DFT results

formula & space group & functional & remark & relative energy E$_{rel}$ (reference: R$\bar{3}$c structure) [meV atom⁻¹] \\
\hline
tetragonal Ag$_2$F$_3$ & P4/mmm, #123 & AM05 & doubtful: it includes the strain energy of another functional's geometry & 35.96 \\
beta-Ga$_2$O$_3$ & - & WC & doubtful: it includes the strain energy of another functional's geometry & 44.86 \\
tetragonal YFeO$_3$ & P4mm, #99 & BEEF-vdW & not the ground state; doubtful: it includes the strain energy of another functional's geometry & 96.19 \\
tetragonal RbPbCl$_3$ & I4/mcm, #140 & HISS & doubtful: it includes the strain energy of another functional's geometry & 1.06 \\